Computed values

alpha-aluminum oxide (R-3c), pair made of a substitutional Hf impurity at the Al site and a substitutional Ca impurity at the Al site (HfAl–CaAl), charge -1, spin 1/2, about C3 symmetry, nucleus: O with 4 Al at 1.86 to 1.98 Å, 3.41 Å from the atom with the most spin, mean of 3 alike by hybrid DFT (HSE06) -> principal ¹⁷O hyperfine value (smallest in size) -7.73 MHz, principal ¹⁷O hyperfine value (middle in size) -7.75 MHz, principal ¹⁷O hyperfine value (largest in size) -10.5 MHz, core-polarization part of the isotropic ¹⁷O hyperfine coupling 0.38 MHz
bare m-HfO2(001) surface, C atom (bonded to 3 F and C; C-F 1.33 to 1.36 Å, C-C 1.51 Å) of intact adsorbed hexafluoroacetylacetone (enol), at a coverage of 0.95/nm² by PBEsol ΔSCF on r2SCAN+rVV10 geometries (remark: its lab check passed, but had no case like this; the surface is metastable, as it has a lower form; at best metastable, as a reacted form is lower; a bond of the surface opens) -> core-level C 1s binding energy (from the vacuum level of the adsorbate-free surface, calibrated to one measured line) 297.73 eV
tantalum disilicide (P6222), Y impurity, chemical-potential range limited by precipitation of the pure elements or by vacancies forming spontaneously, without other compounds as competing phases by DFT (r2SCAN) (remark: this method missed its lab check; this route is in doubt) -> equilibrium activation energy of diffusion by Ta vacancies, from its most stable site (Ta-rich) 9.04 eV, equilibrium activation energy of diffusion by Ta vacancies, from its most stable site (Si-rich) 7.66 eV
bare (100) surface of TiN, ordered monolayer of the carboxylic acid C19H38O2 (R-COOH → RCOO* + ½ H2, R = octadecyl) by optB88-vdW on rev-vdW-DF2 geometries (remark: this kind of calculation missed its lab check) -> packing density with the lowest energy per molecule (out of 3.2, 3.74 and 4.48) 4.48 molecules/nm²
Co (P63/mmc), free-standing 0.79 nm thick (0001) film, 4 atomic layers, with 9.6 N atoms/nm² adsorbed in an ordered layer on the top face, 300 K, current along [11-20] by DFT-PBEsol (remark: not checked against measurements; a lower magnetic state may have been missed) -> ballistic conductance per width (Fermi level shifted by -0.2 eV) 10.5 G₀/nm, ballistic conductance per width (Fermi level shifted by -0.1 eV) 10.8 G₀/nm, ballistic conductance per width (Fermi level shifted by +0.1 eV) 10.2 G₀/nm, ballistic conductance per width (Fermi level shifted by +0.2 eV) 9.92 G₀/nm
wurtzite GaN (P63mc), Fe on Ga's site next to interstitial N, charge +1, spin 5/2, about C1 symmetry, nucleus: Fe with 5 N at 1.90 to 2.03 Å, part of the defect and with the most spin by r2SCAN on HSE06 geometries (remark: a state with opposed spins is lower; not HSE06's ground state) -> net spin on the atom (in its Voronoi cell) 3.493 electrons
O vacancy with added NH near the interface of amorphous La2O3 on amorphous SiO2, 1.8 Å into the a-La2O3 from interface 1 by hybrid DFT (HSE06) (remark: one site in one model; the passivant doesn't stay bonded at the defect; this method missed its lab check) -> isotropic N-14 hyperfine coupling of the atom with the most spin (charge state +5) 32.7 MHz
trifluoroacetylacetone (enol) adsorbed on bare monoclinic ZrO2(-111), intact molecule, surface coverage 0.75 nm^-2 by rev-vdW-DF2//r2SCAN+rVV10 (remark: not checked against measurements; at best metastable, as a reacted form is lower in r2SCAN+rVV10) -> adsorption energy (negative if bound) -1.85 eV
SiO2 (amorphous, surface OH: 4.1 nm⁻²), band of the bend of OH bonded to Si (mixed with the motion of the slab's own bonds; the lower in wavenumber of 2 such; one mode per cell) at the reacting site before the step O-H* + Si(nPr)Cl3 → O-Si(nPr)Cl2* + HCl, slab model with a cell area of 1.5 nm² by r2SCAN+rVV10 (remark: one small patch, and a learned potential made the glass; less sure, as it couples to atoms that were held) -> share of the named motion in the band 70 %
Ge(110) with a single hydrogen atom chemisorbed on each first-layer germanium atom, etch step (*Ge)(*GeH)2GeBr + H2O(g) → (*Ge)(*GeH)GeBr(OH) + *GeH2 (H2O breaking the Ge-Ge chain bond), lateral cell size: 1.36 nm² by transition-state theory on RPBE//r2SCAN+rVV10 (remark: r2SCAN+rVV10 missed its lab check on barriers) -> log10 of the rate of crossing the barrier in s⁻¹ (from the gas at 1 Torr, per free site, 25 °C) -43.5, log10 of the rate of crossing the barrier in s⁻¹ (from the gas at 1 Torr, per free site, 250 °C) -23.8, log10 of the rate of crossing the barrier in s⁻¹ (from the gas at 1 Torr, per free site, 600 °C) -13.1
Pca2_1 Hf0.5Zr0.5O2:(Gd,Ti) with 6.25% Gd and 3.12% Ti on the cation sublattice and 1.56% charge-compensating V_O on the O sublattice, zero external stress, random alloy modelled by one Zr15Hf14Gd2TiO63 SQS by DFT (r2SCAN) -> mean static permittivity (at fixed strain) 25.9, static permittivity along the long axis a (at fixed strain) 21.2, static permittivity along b (at fixed strain) 26.6, static permittivity along the polar axis c (at fixed strain) 30.1
initially bare β-Si3N4(10-10) surface at an adsorbed H coverage of 6.0 nm⁻², in-plane supercell area: 1.32 nm2 by r2SCAN+rVV10 (remark: a rebuilt layer, which a real surface needn't reach) -> shift of the vacuum level from the unmodified surface (against the potential deep in the slab) -1.07 eV
amorphous Al2SiO5, one Ne atom, at one cell's bottleneck, in a ring of 3 Al, 3 Si and 6 O atoms, centred 1.69 Å from the nearest atom of the undisturbed glass, closest contact Ne to O 2.36 Å, at the transition state by r2SCAN+rVV10 (remark: a learned potential made the glass) -> Bader charge of Ne -0.05 e, largest displacement of an atom of the glass 0.70 Å, strain energy of the glass 0.45 eV
clean (100)-oriented tungsten surface, one impact of a neutral 25 eV He atom, normal incidence, impact line 1.63 Å from a top W atom and 1.06 Å from another W atom 1.5 Å below the top, slab at 0 K, at peak force on the projectile by RPBE on r2SCAN geometries (remark: not checked against measurements; one trajectory, not a mean) -> potential energy (relative to the slab at rest and the projectile far away) 22.83 eV
reactant complex (RC) for In(CH3)3 + (CH3)2NNH2 → In(CH3N(CH3)NH)(CH3)2 + CH4 (protolysis, gas phase), spin multiplicity 1 by r2SCAN-D4//ωB97X-D3(BJ) (remark: not checked against measurements) -> enthalpy at 298 K relative to the separated reactants -75.8 kJ/mol
amorphous indium zinc oxide with an atomic In:Zn ratio of 5:1, O atom (bonded to 3 In and 1 Zn; 2.99 Å from the defect) at an O vacancy (charge +2; the missing O was bonded to 3 In; nearest metals In at 2.3 Å, In at 2.5 Å, In at 3.0 Å, In at 3.6 Å and In at 3.7 Å) by LAK on r2SCAN geometries (remark: such values missed their lab check; a learned potential made the glass; includes a lasting rearrangement of the glass; the sign means little, as η is near 1) -> quadrupole coupling C_Q of ¹⁷O 2.60 MHz
ScF3(100), fivefold site, ligand transfer F* + BCl3 → Cl* + BFCl2, which hands Cl to a top Sc atom (originally bonded to 5 F), in-plane supercell area: 1.62 nm2 by r2SCAN+rVV10 (remark: this method missed its lab check on barriers; a higher saddle may lie on the way; a lower path may exist; a more strongly bound state lies off this path) -> overall barrier (largest rise from any state to a later one, desorption included) 1.30 eV
ligand redistribution SnCl4(g) + SiF4(g) → SnCl3F(g) + SiClF3(g) by ωB97M-V//ωB97X-D3(BJ) (remark: not checked against measurements) -> reaction enthalpy at 298 K 84.1 kJ/mol, Gibbs energy of reaction at 100 °C and 1 bar 74.4 kJ/mol, Gibbs energy of reaction at 200 °C and 1 bar 71.5 kJ/mol, Gibbs energy of reaction at 300 °C and 1 bar 68.7 kJ/mol, Gibbs energy of reaction at 400 °C and 1 bar 65.7 kJ/mol
Si(100)-(2×1), with one H on each dimer atom, band of the Si-H stretch of SiH bonded to three Si (3 modes per cell) at the reacting site after the step Si-H* + Hf(OMe)4 → Si-Hf(OMe)3* + MeOH, 1.2 nm² cell by r2SCAN+rVV10 (remark: the product may have lower forms) -> mean length of the stretching bonds 1.497 Å, Cartesian force constant between the bond's two atoms (along the bond) 15.6 eV/Å²
Br in place of one Si atom in the top plane of the Si/Ti-terminated C54-TiSi2(131) surface, axes a < b < c, Br relaxes off the site by rev-vdW-DF2 (remark: this method missed its lab check on pure metals) -> substitution energy (Br taken from gaseous HBr minus ½ H2, Si returned to solid Si) -1.73 eV, segregation energy (from the like site 4.6 Å deep, negative if this site is favored) -3.36 eV
amorphous InGaZnO4 (cooled at 3 K/ps), O atom (of a hydroxyl; neighbours Ga at 1.85 Å (which has 4 O), Ga at 2.14 Å (5 O); H at 0.992 Å; 0.99 Å from the defect) at interstitial H (charge +1; as a hydroxyl; nearest metals Ga at 2.3 Å, Ga at 2.6 Å, In at 2.8 Å, In at 3.1 Å and In at 3.1 Å) by LAK with a full core hole on r2SCAN geometries (remark: such values missed their lab check; a learned potential made the glass) -> shift of the onset of the O K-edge absorption (relative to the same atom without the defect) 1.40 eV, shift of the centroid of the O K-edge absorption (relative to the same atom without the defect) 0.80 eV
amorphous In-Ga oxide (In:Ga = 1:5), 60 Ga atoms, defect-free, quenched sample 3 by DFT (r2SCAN) (remark: not checked against measurements; a learned potential made the glass) -> mean initial-state Ga 1s binding-energy shift (of the 39 bonded to 4 O, relative to the mean of all) 0.01 eV, mean initial-state Ga 1s binding-energy shift (of the 20 bonded to 5 O, relative to the mean of all) -0.01 eV
a shorted capacitor of wurtzite Al0.86B0.14N (0001) between Si-ended CoSi2(111) electrodes, 8 cation planes thick, ordered alloy with zigzag chains of the rarer cation, fluorite-type CoSi2 strained to fit the film, abrupt single-domain model, planes counted from the interface that the polarization points away from by r2SCAN+rVV10 (remark: not checked against measurements; the electrode is strained by up to 7.1%; an electrode reconstructed) -> density of states at the Fermi level in cation plane 7 0.0018 per eV per cation, density of states at the Fermi level in cation plane 8 0.024 per eV per cation
non-crystalline Si4O5N2, reaction Si-N + HBr → Si-Br + H-N of one molecule with one Si-N bond, at one 1.75 Å bond picked for a low transition state, with the attacked Si bonded to 2 O and 2 N, and the leaving N to 3 Si at angles of 115° and 129° to the bond, at the transition state by r2SCAN+rVV10 (remark: a learned potential made the glass; the attacked bond doesn't fully break) -> Bader charge of the attacked Si 3.17 e, Bader charge of the leaving N -2.15 e, Bader charge of the molecule's Br -0.57 e, Bader charge of the transferred H 0.40 e